Calculated properties

Within optB88-vdW//rev-vdW-DF2, the reaction CH2CHCHC* → CHCHCHC* + H* on Si-terminated tetragonal WSi2(112) (remark: not checked against measurements; the surface itself rearranges) is found to have a reaction energy E_rxn, non-interacting separate adsorbates of 0.27 eV.